Compound	Case	Theory	Remark	Result
OH-functionalized amorphous SiO<sub>2</sub> at 4.1 OH/nm²	etch step (*O)3Si(OH) + H2O(g) + NH3(g) → (*O)2Si(OH)2 + *OH + NH3(g) (H2O breaking the Si-O back bond, with NH3 as the proton's relay), at the Si that starts bonded to O at 1.59, O at 1.62, O at 1.64 and O at 1.65 Å, whose 1.62 Å bond breaks, 1.45 nm² cell	HSE06-D3(BJ)//r2SCAN+rVV10 with a ωB97M-V cluster correction	r2SCAN+rVV10 missed its lab check on barriers; one patch of a glass that a learned potential made; one site of one small amorphous model; the saddle covers only part of the step; the surface is metastable, as it has a lower form	activation energy from the adsorbed state 1.12 eV; energy of the transition state with respect to the infinitely separated reactants -0.38 eV; E<sub>a</sub>,rev (from adsorbed products) 0.17 eV
Si(111), with one H on each top Si atom	etch step (*Si)GeH(OH)2 → *Si(OH) + GeH(OH)(g) (GeH(OH) leaving), 1.15 nm² cell	rev-vdW-DF2//r2SCAN+rVV10	r2SCAN+rVV10 missed its lab check on barriers	E<sub>a</sub> 1.01 eV; overall energy barrier (largest increase from any state to a subsequent one, including desorption) 1.01 eV